DFT results

formula; symmetry; functional; magnetic moment [μ_B/atom]
Ba2Ge; Pnma; HSE06 hybrid DFT; 0.00
Ni2PdO3; P-3m1; r2SCAN meta-GGA; 0.00
MgNiGa; Imma; r2SCAN meta-GGA; 0.00
Sc3In5Sn4; Pmmm; r2SCAN meta-GGA; 0.00